orthorhombic ThSe2 (Pnma) by r²SCAN+rVV10 → bulk modulus 88 GPa
Ba2Ta4Se3S5 (Pm) by r²SCAN+rVV10 → bulk modulus 79 GPa